Simulation summary

According to DFT-PBEsol, ordered Mg6AgAl0.5Ga0.5 (space group Cmmm) has a mean interatomic distance between gallium and its 12 nearest neighbouring atoms of 2.973 Å.